Calculated properties

| Formula | Symmetry | Case | Functional | Remark | Result |
|---|---|---|---|---|---|
| VInCd<sub>2</sub>As<sub>4</sub> | No. 82 | - | DFT-r2SCAN | - | DOS within ~0.4 eV of E<sub>F</sub> 0.207 states/eV per atom |
| LiO<sub>2</sub>Cl | No. 138 | atomically thin sheet, 3 monolayers | r²SCAN+D3(BJ) | - | E<sub>vac</sub> − E<sub>VBM</sub> 5.00 eV |
| 2H-AlCuO<sub>2</sub> | - | Zn on the Cu site, sublattice concentration 1/8 | DFT-PBEsol | - | total spin moment m<sub>s</sub> of the cell 0.938 Bohr magnetons; maximum spin magnetic moment on a single atom 0.182 Bohr magnetons |
| Sn<sub>2</sub>TaSSe<sub>5</sub> | No. 8 | - | r²SCAN+D3(BJ) | - | DOS within ~0.2 eV of E<sub>F</sub> 0.192 states/eV per atom |
| Pd<sub>2</sub>BaGeAs | No. 139 | (100) slab, film 8.8 angstroms in thickness | DFT-HSE06 | - | calculated E<sub>gap</sub> 0.00 eV |
| LaAt3 | Cmcm | - | r²SCAN+D3(BJ) | - | hole conductivity effective mass (directional harmonic mean) 0.459 m₀ |
| CuRu | - | film with its surfaces parallel to the (11-20) planes, approximately 8 Å thick, with Mn on the outermost Ru sites | BEEF-vdW | - | workfunction 4.33 eV |
| CsCO<sub>3</sub> | No. 167 | - | MACE-MPA-0 (machine-learned potential) | doubtful: it relaxed to a cell whose proportions differ from the given one's by over 8% | lowest zone-centre optic mode frequency (negative when imaginary) -35.61 1/cm |